Within TASK, O interstitial near the amorphous HfO2/amorphous In3GaZn2O8 interface (5.8 Å into the amorphous In3GaZn2O8 from interface 2, bonded to 1 O at charge +2, bonded to 1 Ga + 2 In + 1 Zn at charge -2) (remark: one site in one model; a metastable level in HSE06; the glass itself may hold the carrier; the defect moves or rebonds away from this site; the same calculation in HSE06 missed its lab check) is found to have a thermodynamic transition level ε(0/-1) relative to the valence band maximum of amorphous In3GaZn2O8 of 0.87 eV.
Within HISS, an O vacancy with added H near the interface of amorphous Al2O3 on amorphous In3GaZn2O8 (0.4 Å into the amorphous Al2O3 from interface 2) (remark: one site in one model; the passivant doesn't stay bonded at the defect; a nearby site is lower; a lower state of another sort isn't counted; includes a wider rearrangement of the stack; its depth differs with its charge; the same calculation in HSE06 missed its lab check) is found to have a thermodynamic transition level ε(+3/+1) relative to the valence band maximum of amorphous In3GaZn2O8 of 2.71 eV.